Computed values

tetragonal Ca3BN3 [P4/mmm]
functional: DD-RSH-CAM
computed DD-RSH-CAM minimum direct gap minus fundamental gap: 0.01 eV

trigonal BiGaTeO6 [P312]
functional: DD-RSH-CAM with spin-orbit coupling
computed DD-RSH-CAM minimum direct gap minus fundamental gap: 0.03 eV

triclinic AsTeSe2 [P1]
functional: DD-RSH-CAM with spin-orbit coupling
computed DD-RSH-CAM minimum direct gap minus fundamental gap: 0.04 eV

tetragonal Cu2AlBSe4 [I-4]
functional: DD-RSH-CAM with spin-orbit coupling
computed DD-RSH-CAM minimum direct gap minus fundamental gap: 0.00 eV

monoclinic Al4SiO8 [C2/m]
functional: DD-RSH-CAM
computed DD-RSH-CAM minimum direct gap minus fundamental gap: 0.05 eV

Zn2PN3 [Cmc21]
functional: DD-RSH-CAM with spin-orbit coupling
computed DD-RSH-CAM minimum direct gap minus fundamental gap: 0.87 eV

InAlSeS2 [Cc]
functional: DD-RSH-CAM with spin-orbit coupling
computed DD-RSH-CAM minimum direct gap minus fundamental gap: 0.03 eV

orthorhombic Ca2ZnO3 [Cmc21]
functional: DD-RSH-CAM with spin-orbit coupling
computed DD-RSH-CAM minimum direct gap minus fundamental gap: 0.05 eV

orthorhombic SrGa2Te4 [Cccm]
functional: DD-RSH-CAM with spin-orbit coupling
computed DD-RSH-CAM minimum direct gap minus fundamental gap: 0.30 eV

cubic ordered CdSe0.25S0.75 [P-43m]
functional: DD-RSH-CAM with spin-orbit coupling
computed DD-RSH-CAM minimum direct gap minus fundamental gap: 0.00 eV

sinnerite (Cu6As4S9)
functional: DD-RSH-CAM with spin-orbit coupling
computed DD-RSH-CAM minimum direct gap minus fundamental gap: 0.02 eV

luzonite-type In0.25Ga0.75P
functional: DD-RSH-CAM with spin-orbit coupling
computed DD-RSH-CAM minimum direct gap minus fundamental gap: 0.00 eV

Ag2CdSiS4 [I-42m]
functional: DD-RSH-CAM with spin-orbit coupling
computed DD-RSH-CAM minimum direct gap minus fundamental gap: 0.18 eV

GaGeO3 [P-31m]
functional: DD-RSH-CAM with spin-orbit coupling
computed DD-RSH-CAM minimum direct gap minus fundamental gap: 0.04 eV

trigonal Sr3Nb6O11 [P-3m1]
functional: DD-RSH-CAM with spin-orbit coupling
computed DD-RSH-CAM minimum direct gap minus fundamental gap: 0.39 eV

monoclinic RaGe7N10 [Pc]
functional: DD-RSH-CAM with spin-orbit coupling
computed DD-RSH-CAM minimum direct gap minus fundamental gap: 0.07 eV

cadmium telluride (CdTe)
functional: DD-RSH-CAM with spin-orbit coupling
computed DD-RSH-CAM minimum direct gap minus fundamental gap: 0.00 eV

orthorhombic CdGaON [Pmn21]
functional: DD-RSH-CAM with spin-orbit coupling
computed DD-RSH-CAM minimum direct gap minus fundamental gap: 0.00 eV

cubic Na3TeF [Pm-3m]
functional: DD-RSH-CAM with spin-orbit coupling
computed DD-RSH-CAM minimum direct gap minus fundamental gap: 0.11 eV

rhombohedral scandium sesquisulfide (Sc2S3) [R-3]
functional: DD-RSH-CAM
computed DD-RSH-CAM minimum direct gap minus fundamental gap: 0.02 eV

cubic ordered Mg0.75Zn0.25Te [P-43m]
functional: DD-RSH-CAM with spin-orbit coupling
computed DD-RSH-CAM minimum direct gap minus fundamental gap: 0.00 eV

rhombohedral ZnInAsSe [R3m]
functional: DD-RSH-CAM with spin-orbit coupling
computed DD-RSH-CAM minimum direct gap minus fundamental gap: 0.00 eV

zinc(II) selenide (ZnSe)
functional: DD-RSH-CAM with spin-orbit coupling
computed DD-RSH-CAM minimum direct gap minus fundamental gap: 0.00 eV